Computed values

Formula & Space group & Case & Theory & Remark & Result \\
\hline
TiGe₄O₁₀ & P1̄ & - & DFT (r2SCAN) & - & net magnetization 0.00 μB/atom \\
VCoAs & Pnma & - & DFT (r2SCAN) & - & atomic volume 12.9 Å3/atom \\
Ge₂ON₂ & Cmc2₁ & (010) slab & DFT (r2SCAN) & may be polar & surface formation energy 1.70 J/m² \\
BaSrO₂ & R3̄m & Se interstitial (Seᵢ) & the study of a defect in DD-RSH-CAM (on r2SCAN's structures) & - & donor level below the CBM (DD-RSH-CAM) 3.18 eV; DD-RSH-CAM acceptor transition level of the defect relative to the valence band maximum 3.87 eV; deepest defect level from the nearest band edge (DD-RSH-CAM) 2.19 eV \\